* Ag2Al3 (space group #166): DFT (r2SCAN) lattice constant a 2.944 Å, lattice constant c 32.70 Å
* CaSi4Sr (space group #119), Zr dopant on a Ca site, site fraction 1/5: DFT-LDA density of states within about 0.4 eV of the Fermi level 0.310 states/eV per atom
* Hg2S3SeZn2 (space group #8), (010) facet, film thickness 10.0 Å: TM (remark: doubtful: it includes the strain energy of another functional's geometry) surface energy 0.30 J/m2
* I6Li2Pd (space group #162): HISS+SOC calculated band gap 1.14 eV
* CsKMgPb (space group #40): GW (G0W0@r²SCAN) calculated widest gap near the Fermi level 0.251 eV, calculated gap between filled and empty levels 0.251 eV
* Ga2PtZr2 (space group #127), (100) facet, film thickness 16.2 Å: DFT (PBEsol) surface energy 2.07 J/m2
* Al3Cu2RhZr3 (space group #157): DFT (r2SCAN) density of states within about 0.4 eV of the Fermi level 0.701 states/eV per atom
* Cs3KNa4Se2Te2 (space group I4mm): DFT (PBEsol) longitudinal speed of sound in a polycrystal 2.830 km/s, transverse speed of sound in a polycrystal 1.552 km/s, elastic Debye temperature 157.9 K
* Mg3HfAu4 (space group P4/mmm), Li substituting for Mg (site 1 of 2), 1 in 12: hybrid DFT (HSE06) density of states within about 0.4 eV of the Fermi level 0.386 states/eV per atom
* SeSnTeZn (space group #186): rVV10 bulk modulus 27 GPa
* MgNbTi2 (space group #123), (110) facet, film thickness 9.3 Å: r²SCAN+SOC calculated band gap 0.00 eV
* orthorhombic Cu2S4SiZn, Ca dopant on a Cu site, site fraction 1/8: r²SCAN+rVV10 calculated widest gap near the Fermi level 1.432 eV, calculated gap between filled and empty levels 0.000 eV; vs observed: undoped Cu2S4SiZn (orthorhombic, wurtzite-derived, Pmn21): band gap = 3.04 eV
* Cl3In, freestanding sheet: hybrid DFT (HSE06) lattice constant a 6.510 Å, mean distance to the nearest neighbour 2.534 Å, height between the outermost atoms 2.882 Å, mean distance from In to its 6 nearest neighbours 2.534 Å
* InAlAsSb (space group P-4m2): DFT (r2SCAN) calculated widest gap near the Fermi level 0.606 eV, calculated gap between filled and empty levels 0.606 eV
* NiBi2F8 (space group C2/m): PBEsol+DMFT (remark: not the ground state) largest lasting moment of a d shell in the paramagnet 1.945 μB, largest instantaneous moment of a d shell 1.960 μB
* Hf3MgPd12 (space group #123), neutral missing Hf atom (site 2 of 2), 32-atom supercell, referenced to the pure elements: DFT (PBEsol) defect formation energy 5.63 eV
* HfZrS2Te2, sheet: HISS calculated widest gap near the Fermi level 0.763 eV, calculated gap between filled and empty levels 0.763 eV
* FeNi2 (space group #189), (10-10) facet, film thickness 5.9 Å: hybrid DFT (HSE06) (remark: doubtful: the cells may be in different spin or electronic states, so their differences needn't come from the stated change) net moment 1.57 μB/atom
* Ca2Pt4CuSi3 (space group P-4m2), neutral Cu-on-Pt antisite (site 3 of 3), 30-atom cell, from the pure elements: r²SCAN+SOC (remark: doubtful: it includes the strain energy of another functional's geometry) defect formation energy 1.45 eV
* Co5IrSc6 (space group #65), (010) facet, film thickness 19.7 Å: DFT (PBEsol) net moment 0.00 μB/atom
* ScPtGa (space group Pnma), (010) surface, 6.5 Å film: DFT (r2SCAN) surface energy 1.68 J/m2
* Cl3RbSr (space group #62), (001) facet, film thickness 7.6 Å: SOGGA (remark: doubtful: it includes the strain energy of another functional's geometry) surface energy 0.25 J/m2
* CuMg4Zn (space group #97), (100) facet, film thickness 16.4 Å: DFT (PBEsol) surface energy 1.04 J/m2
* NiAl2 (space group Immm), (100) surface, 7.8 Å film: DFT (r2SCAN) density of states within about 0.2 eV of the Fermi level 0.297 states/eV per atom
* 6R-Se2Ta: DFT-LDA density of states within about 0.4 eV of the Fermi level 0.554 states/eV per atom
* Pd5Pt (space group #12), (100) facet, film thickness 6.7 Å: hybrid DFT (HSE06) work function 5.48 eV
* BaCu2Rh (space group #160), (11-20) facet, film thickness 4.3 Å: r²SCAN+SOC (remark: doubtful: it includes the strain energy of another functional's geometry) surface energy 1.05 J/m2
* Cs2F6RbTi (space group #87), Cl dopant on a F site (6-fold site), site fraction 1/18: SevenNet-0 (machine-learned potential) substitution energy 1.94 eV
* Al5As3GaP3 (space group #6), neutral missing As atom (site 1 of 3), 24-atom host supercell: mTASK largest spin moment on one atom 0.120 μB
* KAgReBr6 (space group P312): DFT (r2SCAN) density 4.453 g/cm³, mean distance to the nearest neighbour 2.648 Å, lattice constant a 7.100 Å, lattice constant c 6.940 Å, mean distance from Br to its nearest neighbour 2.525 Å
* As3In4P (space group #166): DFT (PBEsol) (remark: without LO-TO splitting) top optical phonon 206 cm-1
* BiLa4NP2 (space group #63), neutral missing La atom (next to 2 N), 32-atom supercell, referenced to the pure elements: hybrid DFT (HSE06) (remark: doubtful: it includes the strain energy of another functional's geometry) defect formation energy 6.30 eV